First-principles data

At the r²SCAN level, the (10-11) surface of ZrTa2Ir2Ga2 (R-3m) (11.1 Å film) shows an avg. NN distance r_NN of 2.610 Å, a slab thickness d between the centres of the outermost atoms of 10.02 Å and a min. internuclear distance of 2.522 Å. At the PBEsol level, a (100) film of P3Tc2 (about 10 Å thick, with As for the outermost P) shows an avg. NN distance r_NN of 2.365 Å, a distance between the outermost atomic planes of 9.018 Å and a nearest-neighbor distance between a substituted site and the rest of the film of 2.512 Å. At the r²SCAN level, the (110) surface of TiPdZn2 (F-43m) (6.5 Å film) shows an avg. NN distance r_NN of 2.581 Å, a slab thickness d between the centres of the outermost atoms of 4.856 Å and a min. internuclear distance of 2.543 Å. At the HSE06 level, the (100) surface plane of orthorhombic ordered CdS0.6Te0.4 (Imm2, No. 44) (8.6 Å film) shows an avg. NN distance r_NN of 2.554 Å, a slab thickness d between the centres of the outermost atoms of 7.469 Å and a min. internuclear distance of 2.475 Å.